Q: What does r2SCAN on HSE06 geometries give for the (Sc_Hf + Sc_Hf) complex in monoclinic HfO₂ in P2₁/c (charge -1, spin 1/2, about C1 symmetry, nucleus: O with 2 Hf at 2.02 to 2.11 Å and 1 Sc at 2.06 Å, 2.77 Å from the atom with the most spin) (remark: this charge is never the stable one)?
A: The ¹⁷O quadrupolar coupling constant CQ is 0.80 MHz and the spin density integrated over the atom's Voronoi cell is 0.044 electrons.

Task: estimate the r2SCAN on HSE06 geometries result for a Fe_Hf center in hafnon (HfSiO₄) (charge -2, spin 2, about D2d symmetry, nucleus: O with 1 Si at 1.63 Å and 2 Hf at 2.08 to 2.32 Å, 4.56 Å from the atom with the most spin, mean of 4 alike).
Answer: ¹⁷O quadrupolar coupling constant CQ -2.66 MHz and spin density integrated over the atom's Voronoi cell 0.002 electrons